r2SCAN with HSE06 band edges predicts that a F substitutional on O in α-GaAgO₂ (remark: further charges may be stable) has a (+1/0) thermodynamic transition level above the valence band edge of 1.98 eV and a (+1/0) thermodynamic transition level below the conduction band edge of 0.04 eV.